When Ta-O cleavage by aqueous HO₂⁻ (O-O bond preserved) in a TaO(OH)₂-OTaO(OH)₂ cluster representing Ta₂O₅ (3 extra explicit H2O, [etchant] = 1 M, incoming ligand coordinates to the metal first) is calculated with ωB97M-V/SMD//B3LYP-D4 (remark: this method missed its lab check; no saddle was found, so a constrained structure stands in for it; includes the metal's uptake of water; the metal may hold too few waters; forms with a further bridge, which can be much lower, were left out), the Gibbs energy of the fifth transition state relative to the separated reactants (Ta-O breaks, 25 °C) is -106.8 kJ/mol.